A Zn atom (neighbours O at 1.94, 1.99 and 2.05 Å; H at 1.59 Å; nearest metal Zn at 3.02 Å; 1.59 Å from the defect) at interstitial H (charge -1; as H on metal; nearest metals Zn at 1.6 Å, Zn at 1.7 Å, Ga at 2.8 Å, Zn at 3.3 Å and Ga at 3.3 Å) in amorphous In-Ga-Zn oxide (In:Ga:Zn = 2:1:2) was studied in HSE06 ΔSCF on r²SCAN geometries (remark: not checked against measurements; a learned potential made the glass; usually not the lowest form at this charge; without the cell's charged background, about 0.2 eV higher per unit of positive charge), where its Zn 2p core-level shift (CLS) from the mean Zn binding energy in the pristine film equals 0.15 eV. Within LAK on r²SCAN geometries, an O atom (bonded to 3 Zn; 3.35 Å from the defect) at an O vacancy holding one H (charge +1; as H on metal; the missing O was bonded to 1 In, 1 Ga and 2 Zn; nearest metals Ga at 1.8 Å, Zn at 2.0 Å, Zn at 2.4 Å, In at 2.6 Å and Zn at 3.5 Å) in amorphous indium gallium zinc oxide with an atomic ratio of In:Ga:Zn = 2:1:3 (remark: such values missed their lab check; a learned potential made the glass) is found to have a nuclear quadrupole coupling constant C_Q of ¹⁷O of -2.33 MHz. MoO2Cl2* on Cl-precovered Mo(110), 5.3 Cl nm⁻² (1.12 nm² cell) was studied in rev-vdW-DF2 (remark: this method missed its lab check on clean surfaces; the layer rearranges into a higher form than its reference, and a lower one may exist; an adsorbed state may be short-lived; it may split as it lands), where its E_ads (negative if bound) equals -3.63 eV and its ΔΔE_ads vs. clean surface (positive = weaker binding) equals 1.36 eV. the reaction Ru(CH2CHCHCH2)(PhEt)* → Ru(CH2CHCHCH2)* + PhEt* on Ru(0001) precovered with 1.3 PhEt per nm² (1.59 nm² cell, PhEt: ethylbenzene) was studied in harmonic transition-state theory on RPBE//rev-vdW-DF2 (remark: an earlier saddle may be higher; may be too fast, as any rise to the separated fragments isn't counted; the reactant is unbound in this method, so this means little), where its log10(k1/s⁻¹), forward step, T = 200 °C equals 12.6, its log10(k1/s⁻¹), forward step, T = 300 °C equals 12.7 and its log10(k1/s⁻¹), forward step, T = 400 °C equals 12.8. aqueous P2O7⁴⁻ (singlet; ligand, in any protonation state: pyrophosphate) was studied in ωB97M-V/SMD//B3LYP-D4 with no outer waters, where its charge of the most negative donor atom in the intrinsic atomic orbital basis equals -1.22 e. Na interstitial migration in hexagonal La2O3 (space group P-3m1) (path: the lowest for long-range travel within one plane, charge +1) was studied in HSE06 hybrid DFT (remark: not checked against measurements), where its lowest principal component of the activation elastic dipole tensor, transition state minus the orientation average of the ground state (positive if the crystal expands) equals 3.4 eV, its middle principal value of the elastic dipole difference between the transition state and the orientational average of the ground state, positive for expansion equals 6.3 eV and its largest eigenvalue of ΔPij = Pij(saddle) − ⟨Pij(ground state)⟩ averaged over orientations (positive for lattice expansion) equals 16.2 eV. the gas-phase reaction AgCl(PH3) → AgCl + PH3 was studied in a collision-limit estimate on PBE0-D3(BJ) (remark: not checked against measurements), where its log10(k∞,max/s⁻¹) at 200 °C equals 2.4, its log10(k∞,max/s⁻¹) at 300 °C equals 5.0 and its log10(k∞,max/s⁻¹) at 400 °C equals 6.8. Within ωB97M-V//ωB97X-D3(BJ), gaseous Sb(iPr)Cl2 (name: dichloro(isopropyl)antimony) is found to have a Sb 5p contribution to the orbital from which the electron is removed in vertical ionisation of 36 %, a C 2p contribution to the orbital from which the electron is removed in vertical ionisation of 27 %, a Cl 3p contribution to the orbital from which the electron is removed in vertical ionisation of 19 %, a Sb 5s contribution to the orbital from which the electron is removed in vertical ionisation of 9 %, a H 1s contribution to the orbital from which the electron is removed in vertical ionisation of 6 % and a root-mean-square (RMS) radius of the orbital from which the electron is removed in vertical ionization of 2.1 Å.